Relaxed structures from a DFT study of interstitial C at the threading mixed (a+c) dislocation in AlN (P63mc)

They can include metastable forms and reference structures, such as a clean host or a free molecule. Learned potentials proposed many of the starting structures, and made any amorphous part.

The defect in the dipole's cell (Al336CN336, charge -1, net moment 1 μB), relaxed in r2SCAN:
673
Lattice="18.421 -18.8895 1.8583 18.7425 18.8895 -2.6399 0 0 9.9566" pbc="T T T"
N 22.898 11.661 -1.548
N 16.707 11.751 -1.476
Al 27.479 7.241 -1.385
N 19.833 11.701 -1.43
N 15.304 14.507 -1.375
Al 25.94 9.861 -1.266
N 18.469 14.418 -1.256
N 21.56 14.377 -1.287
Al 24.422 7.219 -1.073
Al 13.499 9.956 -1.146
Al 26.018 4.594 -1.026
Al 15.108 7.214 -0.996
Al 22.875 9.879 -0.999
Al 24.471 12.527 -1.022
N 17.312 17.141 -0.972
N 20.393 17.093 -0.981
Al 18.252 7.221 -0.882
Al 21.358 7.209 -0.907
Al 16.654 9.929 -0.942
Al 19.786 9.9 -0.893
Al 15.142 12.664 -0.938
Al 27.755 2.075 -0.766
Al 16.824 4.519 -0.793
Al 19.941 4.523 -0.764
Al 23.008 4.527 -0.835
Al 18.304 12.602 -0.799
Al 21.412 12.573 -0.827
Al 24.786 1.859 -0.664
Al 34.636 0.972 -0.629
Al 31.702 1.319 -0.552
Al 18.666 1.818 -0.572
Al 21.74 1.821 -0.595
Al 16.958 15.327 -0.608
Al 20.074 15.282 -0.583
Al 29.591 -0.367 -0.534
Al 23.582 -0.879 -0.378
Al 26.654 -0.789 -0.395
N 31.919 4.686 -0.281
Al 18.912 18.005 -0.278
Al 25.457 -3.554 -0.098
Al 9.453 0.482 -0.11
Al 33.464 3.724 -0.072
N 30.394 -4.272 -0.014
Al 6.571 0.779 0.044
N 7.104 4.433 -0.016
Al 28.664 -3.427 0.118
Al 3.529 0.864 0.06
Al 27.197 -6.223 0.195
Al 13.168 -3.691 0.225
N 8.841 7.121 0.306
Al 5.449 3.543 0.386
N 28.896 4.754 0.353
Al 30.436 3.774 0.483
N 10.377 4.288 0.472
N 27.423 7.275 0.496
N 10.411 9.94 0.466
Al 30.36 -6.112 0.555
N 8.735 -4.652 0.636
Al 8.63 3.441 0.594
N 25.89 9.887 0.62
Al 11.764 -6.374 0.696
Al 7.204 6.22 0.703
N 11.968 7.134 0.657
N 7.177 -7.275 0.789
N 24.4 7.216 0.812
N 13.522 9.963 0.771
N 32.63 -1.597 0.885
N 26.025 4.566 0.852
Al 29.006 6.443 0.936
N 15.124 7.205 0.917
N 22.846 9.892 0.893
N 24.413 12.564 0.867
Al 10.254 -9.025 0.982
Al 10.29 -3.846 1.031
N 13.678 4.42 0.968
Al 10.366 6.133 1.043
N 18.262 7.215 1.022
N 21.355 7.205 0.989
N 16.662 9.935 0.966
N 19.776 9.909 1.007
N 15.158 12.683 0.973
Al 32.234 -3.409 1.081
N 27.939 1.993 1.103
N 16.847 4.5 1.116
N 19.961 4.509 1.137
N 23.024 4.512 1.057
Al 27.464 9.024 1.056
N 18.288 12.623 1.103
N 21.373 12.598 1.07
Al 8.753 -6.405 1.201
N 5.829 -4.573 1.16
N 24.849 1.831 1.228
Al 11.94 8.987 1.202
N 29.556 -0.455 1.333
N 34.595 1 1.27
N 31.582 1.261 1.315
N 12.52 1.614 1.336
N 15.607 1.76 1.32
N 18.695 1.8 1.331
N 21.776 1.803 1.305
Al 25.971 6.359 1.318
N 20.018 15.318 1.318
N 16.914 15.354 1.297
Al 27.627 3.797 1.408
Al 13.554 6.265 1.423
Al 24.405 8.991 1.377
Al 13.52 11.799 1.365
N 7.78 -1.953 1.469
N 20.52 -0.911 1.54
N 23.602 -0.898 1.522
N 26.662 -0.824 1.491
Al 15.075 9.033 1.464
Al 22.914 11.658 1.541
N 4.725 -1.835 1.593
N 11.284 -1.351 1.609
N 14.336 -1.006 1.648
N 17.433 -0.925 1.577
Al 34.27 -0.816 1.595
Al 12.167 3.435 1.55
Al 24.596 3.639 1.648
Al 16.708 6.318 1.602
Al 19.83 6.315 1.64
Al 22.918 6.311 1.551
Al 18.218 9.019 1.585
Al 21.329 8.995 1.556
Al 16.693 11.735 1.595
Al 19.831 11.691 1.649
N 18.857 18.048 1.619
N 22.341 -14.379 1.711
N 19.234 -14.336 1.728
Al 7.399 -3.738 1.72
N 22.345 -3.618 1.743
N 9.436 0.552 1.746
Al 15.315 3.579 1.723
Al 15.265 14.466 1.689
N 19.243 -3.621 1.762
N 25.481 -3.58 1.809
Al 31.311 -0.533 1.761
Al 18.439 3.613 1.782
Al 21.533 3.613 1.759
N 33.426 3.742 1.79
Al 18.447 14.392 1.819
Al 21.548 14.357 1.797
Al 18.907 -17.988 1.949
N 16.191 -14.267 1.881
N 20.94 -11.682 1.877
N 24.087 -11.72 1.935
N 22.553 -9.011 1.942
N 20.94 -6.317 1.884
N 24.069 -6.311 1.925
N 16.173 -3.644 1.868
N 6.578 0.826 1.938
Al 23.36 0.919 1.942
Al 26.476 1.014 1.853
Al 29.681 1.557 1.933
N 17.843 -11.648 1.975
N 19.432 -8.994 1.964
N 17.842 -6.318 1.966
Al 4.403 -3.644 1.973
N 28.675 -3.435 2.009
Al 14.129 0.823 2.023
N 3.538 0.895 1.959
Al 17.19 0.891 1.999
Al 20.27 0.903 1.982
Al 33.142 1.954 2.045
N 16.341 -8.995 2.132
N 25.7 -9.008 2.064
N 27.225 -6.236 2.105
N 13.147 -3.777 2.095
Al 17.29 17.114 2.098
Al 20.366 17.069 2.095
Al 20.759 -15.295 2.214
N 14.763 -11.627 2.239
N 14.781 -6.356 2.186
Al 19.009 -1.808 2.216
Al 22.098 -1.8 2.191
Al 25.196 -1.748 2.199
Al 28.295 -1.578 2.168
Al 11.188 0.515 2.182
Al 17.699 -15.258 2.295
Al 15.931 -1.835 2.291
Al 9.427 -1.368 2.283
Al 6.339 -1.012 2.275
Al 3.249 -0.926 2.33
N 5.468 3.583 2.294
N 30.361 3.564 2.33
Al 22.485 -12.61 2.427
N 13.274 -8.996 2.448
Al 20.813 -4.507 2.385
Al 23.939 -4.488 2.409
Al 12.858 -1.989 2.411
Al 19.384 -12.58 2.454
Al 20.987 -9.899 2.517
Al 19.404 -7.201 2.53
Al 22.509 -7.204 2.502
N 30.411 -6.112 2.477
Al 17.734 -4.514 2.459
N 8.646 3.467 2.486
Al 16.324 -12.538 2.637
Al 17.902 -9.883 2.621
Al 24.111 -9.917 2.562
Al 25.655 -7.177 2.608
N 11.724 -6.384 2.57
Al 27.126 -4.383 2.552
Al 8.209 1.617 2.646
N 7.23 6.245 2.612
N 11.723 -11.601 2.675
Al 16.341 -7.216 2.695
Al 14.71 -4.562 2.656
Al 5.133 1.749 2.654
Al 2.062 1.801 2.662
Al 31.901 4.498 2.712
Al 27.252 -9.93 2.756
N 10.165 -3.708 2.808
N 28.974 6.308 2.819
Al 14.839 -9.878 2.88
N 10.205 -9.007 2.862
Al 28.804 -7.099 2.87
N 27.424 8.954 2.939
Al 13.287 -12.497 3.048
Al 13.299 -7.232 3.009
N 32.178 -3.425 2.967
Al 7.112 4.391 3.05
N 10.422 6.144 2.966
N 8.689 -6.375 3.079
Al 11.714 -4.606 3.118
Al 30.438 -4.276 3.073
N 11.975 8.979 3.119
N 25.922 6.311 3.202
Al 11.79 -9.86 3.269
N 27.538 3.687 3.285
N 13.583 6.253 3.332
N 24.367 8.964 3.266
N 13.545 11.812 3.282
N 12.138 3.455 3.436
N 22.882 6.284 3.445
Al 8.813 7.104 3.367
N 15.092 9.033 3.374
N 22.895 11.658 3.43
Al 10.266 -7.255 3.453
N 34.227 -0.777 3.49
N 24.543 3.595 3.538
Al 29.164 4.54 3.486
N 16.705 6.307 3.508
N 19.808 6.299 3.54
N 18.215 9.021 3.488
N 21.31 8.987 3.453
Al 10.384 9.93 3.527
N 19.83 11.704 3.549
N 16.702 11.76 3.505
N 7.284 -3.657 3.584
N 31.286 -0.561 3.636
N 15.296 3.561 3.629
Al 10.42 4.307 3.561
Al 27.495 7.207 3.584
N 15.29 14.538 3.611
N 18.41 3.589 3.686
N 21.492 3.582 3.658
Al 11.949 7.138 3.717
Al 25.942 9.843 3.716
N 18.466 14.426 3.724
N 21.559 14.378 3.692
N 18.902 -17.957 3.85
Al 8.834 -4.634 3.758
N 23.309 0.879 3.842
N 26.4 0.948 3.752
N 29.529 1.325 3.818
Al 13.499 9.96 3.832
Al 7.223 -7.253 3.895
N 4.324 -3.599 3.866
N 14.109 0.788 3.915
N 17.16 0.859 3.898
N 20.23 0.87 3.882
N 33.059 2.012 3.919
Al 26.061 4.583 3.937
Al 24.431 7.209 3.905
Al 32.644 -1.653 3.979
Al 13.649 4.454 4.028
Al 15.107 7.213 3.982
Al 16.652 9.934 4.036
Al 22.876 9.876 3.979
Al 24.472 12.521 3.954
Al 15.136 12.679 4.041
N 20.391 17.097 3.997
N 17.306 17.163 4.005
N 20.768 -15.267 4.118
N 18.974 -1.842 4.115
N 22.062 -1.834 4.092
N 25.159 -1.794 4.103
N 28.236 -1.673 4.073
N 9.313 -1.242 4.133
N 11.176 0.503 4.051
Al 23.025 4.523 4.141
Al 18.252 7.221 4.096
Al 21.361 7.207 4.071
Al 19.785 9.901 4.086
N 17.693 -15.234 4.193
N 15.899 -1.875 4.185
N 6.257 -0.953 4.175
N 3.18 -0.877 4.23
Al 31.408 1.241 4.236
Al 27.857 2.022 4.169
Al 16.825 4.517 4.186
Al 19.946 4.522 4.214
Al 18.302 12.607 4.179
Al 21.412 12.572 4.152
N 22.495 -12.586 4.331
Al 5.843 -4.591 4.26
N 20.787 -4.53 4.286
N 23.923 -4.512 4.316
N 12.855 -2.053 4.288
Al 34.519 0.966 4.342
Al 24.826 1.852 4.297
N 19.38 -12.562 4.351
N 20.982 -9.891 4.417
N 19.382 -7.212 4.427
N 22.502 -7.211 4.407
N 17.698 -4.545 4.354
Al 29.581 -0.515 4.409
Al 12.499 1.639 4.414
Al 15.585 1.785 4.399
Al 18.67 1.817 4.407
Al 21.752 1.82 4.381
Al 16.959 15.343 4.371
Al 20.076 15.284 4.396
N 16.306 -12.531 4.526
N 17.881 -9.882 4.514
N 24.121 -9.91 4.47
N 25.664 -7.19 4.521
N 14.662 -4.608 4.541
N 27.119 -4.429 4.47
N 8.145 1.706 4.534
Al 17.426 -17.047 4.582
N 16.302 -7.239 4.586
Al 7.735 -2.023 4.584
Al 20.496 -0.894 4.617
Al 23.579 -0.877 4.602
Al 26.652 -0.792 4.584
N 2.001 1.847 4.559
N 5.079 1.802 4.551
N 31.789 4.56 4.624
N 27.279 -9.935 4.673
Al 4.692 -1.867 4.679
Al 14.308 -0.977 4.716
Al 17.41 -0.904 4.652
Al 18.915 18.009 4.704
Al 19.263 -14.374 4.812
Al 22.362 -14.411 4.787
N 14.801 -9.91 4.769
N 28.836 -7.116 4.789
Al 19.225 -3.604 4.84
Al 22.323 -3.6 4.816
Al 11.174 -1.37 4.786
Al 33.395 3.691 4.845
N 13.237 -12.569 4.924
N 13.253 -7.29 4.893
Al 25.455 -3.556 4.875
Al 9.458 0.49 4.883
Al 16.23 -14.325 4.985
Al 20.952 -11.696 4.955
Al 24.082 -11.735 5.004
Al 19.439 -8.993 5.045
Al 22.546 -9.01 5.016
Al 17.841 -6.307 5.05
Al 20.93 -6.305 4.961
Al 24.05 -6.297 4.997
N 11.671 -4.751 4.967
N 30.382 -4.26 4.963
Al 16.164 -3.62 4.954
Al 6.57 0.787 5.021
Al 3.514 0.868 5.037
N 7.1 4.439 4.964
Al 17.87 -11.669 5.06
Al 25.68 -9.011 5.131
Al 28.643 -3.444 5.096
N 11.742 -9.919 5.152
Al 16.361 -9.002 5.222
Al 27.193 -6.229 5.172
Al 13.158 -3.715 5.214
Al 14.809 -11.681 5.344
N 10.204 -7.324 5.333
Al 14.791 -6.342 5.278
N 8.84 7.123 5.284
Al 5.444 3.545 5.365
N 29.092 4.517 5.399
N 10.412 9.939 5.444
Al 13.314 -9.024 5.546
Al 30.36 -6.106 5.53
N 10.377 4.295 5.455
N 27.457 7.205 5.46
N 8.721 -4.71 5.607
Al 8.627 3.443 5.576
N 11.969 7.137 5.635
N 25.907 9.863 5.6
Al 11.774 -6.428 5.695
Al 7.202 6.222 5.682
N 13.523 9.965 5.749
Al 11.795 -11.661 5.783
N 7.174 -7.294 5.776
Al 30.621 3.569 5.813
N 26.047 4.556 5.815
N 24.414 7.207 5.792
N 24.419 12.553 5.842
Al 10.296 -3.824 5.867
N 32.64 -1.531 5.898
N 13.684 4.433 5.944
Al 29.038 6.329 5.864
N 15.126 7.209 5.895
N 16.662 9.939 5.943
N 22.852 9.887 5.871
N 15.154 12.695 5.95
Al 10.259 -9.052 5.964
N 27.843 1.929 6.039
N 23.032 4.51 6.032
Al 10.366 6.138 6.022
N 18.264 7.217 6
N 21.359 7.204 5.966
Al 27.481 8.976 6.023
N 19.778 9.908 5.985
N 21.377 12.595 6.048
N 5.827 -4.579 6.14
Al 32.232 -3.367 6.089
N 31.318 1.551 6.14
N 16.849 4.503 6.093
N 19.963 4.51 6.114
N 18.289 12.623 6.081
Al 8.757 -6.43 6.185
N 34.503 1.041 6.248
N 24.833 1.825 6.198
Al 11.94 8.988 6.18
N 29.583 -0.598 6.286
N 12.518 1.641 6.309
N 15.608 1.767 6.301
N 18.694 1.802 6.309
N 21.771 1.804 6.281
Al 25.983 6.341 6.299
Al 13.521 11.799 6.343
N 20.023 15.315 6.296
N 16.918 15.359 6.273
Al 27.607 3.72 6.361
Al 13.557 6.271 6.4
Al 15.076 9.035 6.442
Al 24.412 8.984 6.354
N 17.35 -17.004 6.479
N 7.801 -1.975 6.462
N 20.524 -0.911 6.519
N 23.605 -0.899 6.504
N 26.673 -0.835 6.488
Al 12.169 3.452 6.514
Al 22.922 6.309 6.527
Al 21.332 8.994 6.534
Al 22.919 11.653 6.518
N 4.725 -1.837 6.577
N 14.376 -0.996 6.615
N 17.445 -0.924 6.554
Al 34.282 -0.791 6.599
Al 24.6 3.636 6.621
Al 16.709 6.321 6.58
Al 19.831 6.316 6.617
Al 18.219 9.021 6.562
Al 16.692 11.739 6.572
Al 19.833 11.69 6.627
N 18.869 18.045 6.601
N 22.332 -14.379 6.691
N 19.213 -14.342 6.709
Al 7.418 -3.764 6.686
N 19.243 -3.622 6.741
N 22.345 -3.62 6.721
N 11.382 -1.229 6.688
Al 31.331 -0.441 6.724
N 9.423 0.526 6.74
Al 29.4 1.215 6.73
Al 15.315 3.584 6.7
Al 21.534 3.614 6.735
N 33.341 3.807 6.737
Al 15.265 14.479 6.67
N 16.175 -3.644 6.849
N 25.48 -3.589 6.783
Al 18.439 3.614 6.759
Al 18.45 14.391 6.797
Al 21.552 14.353 6.774
Al 18.864 -17.985 6.924
N 16.155 -14.288 6.87
N 20.934 -11.684 6.855
N 24.083 -11.72 6.914
N 19.427 -8.997 6.943
N 22.55 -9.013 6.92
N 17.838 -6.322 6.945
N 20.938 -6.319 6.862
N 24.067 -6.314 6.903
N 6.567 0.823 6.908
N 3.526 0.896 6.934
Al 23.344 0.919 6.92
Al 26.407 0.992 6.861
N 17.83 -11.656 6.953
N 25.698 -9.011 7.043
Al 4.407 -3.647 6.952
N 28.662 -3.467 7
Al 14.121 0.827 6.987
Al 17.188 0.892 6.974
Al 20.267 0.903 6.959
Al 33.07 2.022 7.033
N 16.33 -9.005 7.113
N 27.221 -6.246 7.084
N 13.15 -3.755 7.083
Al 17.3 17.105 7.084
Al 20.377 17.063 7.074
Al 20.745 -15.295 7.193
N 14.744 -11.66 7.23
N 14.773 -6.357 7.164
Al 19.014 -1.809 7.194
Al 22.099 -1.802 7.17
Al 25.193 -1.762 7.178
Al 28.292 -1.637 7.187
Al 6.364 -1.02 7.237
Al 11.171 0.556 7.161
Al 17.671 -15.265 7.278
Al 15.947 -1.832 7.265
Al 9.559 -1.589 7.292
Al 3.253 -0.926 7.308
N 5.462 3.58 7.272
Al 19.376 -12.583 7.432
Al 22.48 -12.61 7.406
N 13.263 -9.002 7.43
Al 17.734 -4.516 7.437
Al 20.813 -4.509 7.364
Al 23.936 -4.492 7.387
Al 12.914 -1.957 7.378
Al 20.984 -9.9 7.496
Al 24.109 -9.918 7.54
Al 19.401 -7.204 7.509
Al 22.507 -7.206 7.481
N 30.412 -6.113 7.454
Al 27.114 -4.403 7.537
N 8.644 3.463 7.468
Al 16.314 -12.552 7.622
Al 17.896 -9.888 7.6
Al 25.651 -7.182 7.588
N 11.715 -6.366 7.573
Al 14.707 -4.561 7.63
Al 8.204 1.602 7.606
Al 5.129 1.744 7.629
Al 2.053 1.803 7.637
N 7.229 6.244 7.591
N 11.727 -11.637 7.655
Al 27.251 -9.93 7.734
Al 16.334 -7.22 7.672
N 10.134 -3.653 7.702
N 30.337 3.61 7.698
N 28.943 6.356 7.743
N 10.21 -9.025 7.844
Al 28.804 -7.102 7.848
Al 31.959 4.623 7.844
Al 14.826 -9.894 7.857
N 10.421 6.146 7.944
N 27.422 8.973 7.908
Al 13.263 -12.583 7.99
Al 13.292 -7.229 7.992
N 32.166 -3.387 7.961
Al 7.11 4.388 8.026
N 8.697 -6.372 8.066
Al 11.679 -4.554 8.05
Al 30.433 -4.284 8.053
N 11.975 8.979 8.097
N 27.449 3.678 8.222
N 25.918 6.32 8.188
N 24.369 8.973 8.243
Al 11.789 -9.89 8.251
N 13.584 6.258 8.311
Al 8.812 7.104 8.345
N 13.546 11.806 8.261
Al 10.265 -7.268 8.43
N 12.144 3.47 8.408
N 22.878 6.287 8.422
N 15.093 9.033 8.353
N 21.311 8.988 8.43
N 34.254 -0.761 8.485
N 24.515 3.596 8.515
Al 10.418 4.306 8.534
Al 28.963 4.661 8.484
N 16.705 6.308 8.486
N 19.807 6.3 8.517
N 18.217 9.019 8.466
Al 10.383 9.93 8.506
N 7.293 -3.671 8.561
N 31.336 -0.375 8.591
N 29.3 1.363 8.57
N 15.295 3.567 8.608
N 21.481 3.582 8.635
Al 8.861 -4.619 8.724
N 18.406 3.59 8.664
Al 11.948 7.139 8.695
N 18.873 -17.951 8.824
N 4.332 -3.605 8.844
N 23.288 0.876 8.821
N 26.344 0.952 8.76
C 30.304 2.526 8.841
Al 7.232 -7.265 8.865
Al 32.624 -1.596 8.949
N 14.102 0.797 8.886
N 17.157 0.86 8.874
N 20.223 0.869 8.86
N 33.264 2.081 8.899
N 11.153 0.589 9.041
Al 13.65 4.462 9.006
N 20.755 -15.266 9.094
N 18.976 -1.843 9.094
N 22.063 -1.837 9.071
N 25.165 -1.8 9.078
N 28.291 -1.617 9.067
N 6.285 -0.958 9.141
N 17.665 -15.226 9.172
Al 5.85 -4.6 9.234
N 15.906 -1.87 9.165
N 9.429 -1.364 9.192
N 3.193 -0.88 9.208
N 19.374 -12.56 9.328
N 22.492 -12.586 9.309
N 17.698 -4.544 9.331
N 20.788 -4.531 9.264
N 23.925 -4.512 9.295
N 12.886 -2.024 9.26
N 20.981 -9.891 9.395
N 24.121 -9.909 9.448
N 19.382 -7.212 9.405
N 22.502 -7.212 9.385
Al 12.511 1.683 9.385
Al 15.584 1.79 9.371
N 16.295 -12.52 9.507
N 17.879 -9.879 9.492
N 25.666 -7.187 9.501
N 14.657 -4.599 9.515
N 27.127 -4.416 9.453
Al 7.75 -2.037 9.545
N 8.138 1.678 9.497
N 2.029 1.847 9.534
N 5.088 1.797 9.529
Al 17.403 -17.037 9.557
N 16.3 -7.231 9.562
Al 4.708 -1.871 9.648
Al 17.416 -0.901 9.632
Al 20.498 -0.894 9.595
N 14.794 -9.886 9.743
N 27.279 -9.935 9.651
Al 11.287 -1.201 9.678
Al 14.333 -0.959 9.701
Al 19.253 -14.371 9.79
Al 22.357 -14.411 9.764
N 28.837 -7.116 9.766
Al 19.226 -3.603 9.819
Al 22.324 -3.6 9.795
N 13.214 -12.538 9.879
Al 20.95 -11.696 9.933
N 13.242 -7.253 9.873
Al 20.93 -6.305 9.94
N 11.607 -4.635 9.934
Al 16.166 -3.617 9.931
Al 16.203 -14.314 9.955
Al 17.866 -11.665 10.041
Al 24.081 -11.736 9.982
Al 19.439 -8.993 10.023
Al 22.546 -9.01 9.995
Al 17.842 -6.305 10.027
Al 24.05 -6.297 9.976
N 11.738 -9.895 10.131
Al 25.68 -9.01 10.11
Al 16.361 -8.994 10.198
Al 14.8 -11.653 10.31
N 10.203 -7.291 10.306
Al 14.795 -6.331 10.258
Al 13.307 -8.998 10.524
Al 11.767 -11.635 10.754
N 17.428 -16.994 11.445
